Simulation summary

| Formula | Symmetry | Case | Method | Remark | ⟨vF⟩ [×10⁵ m/s] |
|---|---|---|---|---|---|
| NiPdTe | Pnma | r2SCAN structure, axes b < c < a | LAK | - | 4.49 |
| CaGa4 | I4/mmm | r2SCAN structure | LAK | - | 11.3 |
| Bi3Se4 | R-3m | r2SCAN structure | DFT (PBEsol) | without dispersion, so weakly bound layers or chains may lie too far apart | 5.91 |
| ZrCo3B2 | R-3m | r2SCAN structure | r2SCAN meta-GGA | - | 3.56 |
| Mo2OsB2 | Pnnm | r2SCAN structure, axes c < a < b | r2SCAN meta-GGA | - | 3.64 |
| Lu3Ru | Pnma | r2SCAN structure, axes c < a < b | r2SCAN+SOC | - | 2.59 |
| BaAg2Sn2 | I4/mmm | r2SCAN structure | DFT (PBEsol) | - | 8.70 |
| YPt2Si2 | I4/mmm | r2SCAN structure | LAK | - | 6.21 |
| ScRu6P4 | P-6m2 | r2SCAN structure | r2SCAN+SOC | - | 3.74 |
| Ti2Ni2In | P42/mnm | r2SCAN structure | DFT (PBEsol) | - | 2.77 |
| L12 LuPt3 | Pm-3m | r2SCAN structure | DFT (PBEsol) | - | 5.04 |
| Mg3FeAl9Si5 | P-62m | r2SCAN structure | r2SCAN meta-GGA | - | 5.58 |
| Pd15P2 | R-3 | r2SCAN structure | HSE06 hybrid DFT | - | 5.81 |
| Pd5Ga3 | Pbam | r2SCAN structure, axes c < a < b | DFT (PBEsol) | - | 4.61 |
| Lu5Ge3C | P63/mcm | r2SCAN structure | LAK | - | 2.95 |
| Ba5Sn3 | I4/mcm | r2SCAN structure | LAK | its Fermi surface is small, so slight doping could change this greatly | 2.49 |